Computed values

Compound; Case; Method; Remark; ¹⁷O QCC (C_Q) [MHz]; EFG asymmetry parameter η
amorphous phase of InGaZnO4 (270 K/ps quench); O atom (bonded to 2 In and 1 Ga at 1.81 to 2.09 Å), defect-free, quenched sample 4; r2SCAN; "such values missed their lab check; a learned potential made the glass"; 4.44; 0.42